Within rev-vdW-DF2, a bilayer of boron phosphide on WSSe (Se-W-S from the bottom) in AbA Ab stacking (sites labeled bottom to top, uppercase for anions and lowercase for cations, strained to the same lattice parameter) (remark: not checked against measurements; sensitive to the choice of valence shells) is found to have an energy relative to AbA Bc stacking of 45.46 meV per unit cell and an interlayer spacing between the facing atomic planes of 3.600 Å.
*CH3CNC(CH2)CH2 → *CH2C(CH2)NCCH2 + *H on the Co/Si-terminated CoSi2(110) facet was studied in harmonic transition-state theory on r²SCAN+rVV10//rev-vdW-DF2 (remark: the same calculation in rev-vdW-DF2 missed its lab check on barriers), where its log10 of the backward rate constant in s⁻¹ (300 °C, per site at unit coverages) equals 8.4.
Within optB88-vdW on rev-vdW-DF2 geometries, an ordered monolayer of the alkyne C10H18 (R-C≡CH → RCC* + ½ H2, R = octyl) on clean Rh(111) (grafting density 4.6 molecules/nm², 2 per simulation cell) (remark: not checked against measurements; noisy by about 0.05 eV) is found to have a work function of the uncoated surface of 5.46 eV.
The reaction Si-O + CH3OH → Si-OCH3 + H-O of one molecule with one Si-O bond in Si28B6P4O75 model of BPSG with three B and two P for every 14 Si (single typical site: bond length 1.61 Å, Si under attack with 4 O neighbors, departing O with 2 Si neighbors and a bond angle of 137°) was studied in rev-vdW-DF2 on r²SCAN+rVV10 geometries (remark: the same calculation in r2SCAN+rVV10 missed its lab check on reaction energies; the glass is a bond-switching model), where its reaction energy (from the free gas and the empty glass, negative if favourable) equals 0.56 eV.
Within r²SCAN+rVV10, the etch step (*Si)GeCl3 → *SiCl + GeCl2(g) (GeCl2 leaving; once the site has reacted with 2 HCl) on dimerized Si0.5Ge0.5(100)-(2×1) with all dimer atoms singly capped by chlorine (Ge center with initial d(Ge–Cl) = 2.15, 2.15, 2.15 Å and d(Ge–Si) = 2.43 Å, breaking both the 2.15 and 2.43 Å bonds, cell area 1.22 nm²) (remark: includes the strain of a crowded layer; may include the relief of strain in an etched pit; one random arrangement of the alloy) is found to have a change in the cell's outward dipole (after the step, with any gaseous product gone, from the surface before the step) of 0.06 e Å.
Within DD-PBE0 on HSE06 geometries, the Zr_Ga-Ca_Ga complex in beta-gallium sesquioxide (charge +1, spin 1/2, on the Ga site with 6 O at a mean 2.00 Å and the Ga site with 6 O at a mean 2.00 Å, about C1 symmetry, nucleus: Ca with 6 O at 2.15 to 2.31 Å, part of the defect, 2.29 Å from the atom with the most spin) is found to have a quadrupole coupling eQVzz/h of ⁴³Ca of -3.58 MHz and a net spin on the atom (in its Voronoi cell) of -0.001 electrons.
Within HISS, Hg_Ti in rutile titanium(IV) oxide (P42/mnm, no. 136) (N↑ − N↓ equivalent to 1 μB at q = +1 and 0 μB at q = 0) (remark: one charge is never the lowest (negative U); depends on the cell's size; the host also self-traps holes; such barriers missed their lab check, and real ones can be far lower) is found to have a classical capture barrier from the configuration-coordinate curves (hole capture at charge 0) of 0.03 eV and a Marcus capture barrier (hole capture at charge 0) of 0.02 eV.
The 10 non-hydroxyl O atoms (those within 4 Å of the defect) at interstitial H (charge +1; as a hydroxyl; nearest metals In at 2.5 Å, In at 2.6 Å, In at 2.7 Å, In at 2.8 Å and In at 3.0 Å) in amorphous In2O3 was studied in r²SCAN (remark: not checked against measurements; a learned potential made the glass; without the cell's charged background, about 0.2 eV higher per unit of positive charge), where its mean initial-state O 1s binding-energy shift (relative to the same atoms without the defect) equals 0.08 eV.
AlH(CH3)2(a) → AlH(CH3)(a) + CH3(a) on Al-terminated RuAl(100) with 6.5 adsorbed CH3 per nm² (simulation cell of 1.07 nm² in the surface plane) was studied in rev-vdW-DF2 (remark: this method missed its lab check on clean surfaces' barriers; the layer rearranges into a higher form than its reference, and a lower one may exist), where its activation barrier from the adsorbed reactant equals 1.06 eV, its reverse activation barrier from the separately adsorbed products equals 0.50 eV, its energy of the transition state relative to the gas-phase reactant equals -0.16 eV and its energy of the transition state less that on the clean surface, both relative to the gas equals 1.16 eV.
One impact of a neutral 25 eV Ar atom on single-layer WS2 nanosheet (impacting along the normal, in-plane distances 0.49 Å from the uppermost S and 1.42 Å from W 1.6 Å below the top, at 0 K, when the force on the projectile peaks) was studied in r²SCAN+rVV10 on r²SCAN geometries (remark: not checked against measurements; one trajectory, not a mean), where its potential energy (relative to the slab at rest and the projectile far away) equals 11.80 eV.
Within HSE06 ΔSCF on r²SCAN+rVV10 geometries, an O atom (bonded to H and P; donating an H bond to O) of intact adsorbed BuPO3H2 on amorphous Al2O3 bearing 7.2 OH groups per square nanometer (adsorbed at a surface density of 0.45 × 10¹⁴ per cm²) (remark: its lab check passed, but had no case like this; one small patch, and a learned potential made the glass; the surface is metastable, as it has a lower form) is found to have a core-level O 1s binding energy (from the vacuum level of the adsorbate-free surface, calibrated to one measured line) of 537.99 eV and a core-level O 1s binding-energy shift (relative to the substrate's own line) of 2.00 eV.
Be_O in IrO2 (iridium(IV) oxide) (P42/mnm, no. 136) (rich limits from the elemental reference phases or the onset of spontaneous vacancy formation, neglecting secondary compound phases) was studied in r²SCAN (remark: not checked against measurements), where its solution energy (Ir-rich, Be from bulk Be) equals 0.38 eV and its solution energy (O-rich, Be from bulk Be) equals 1.81 eV.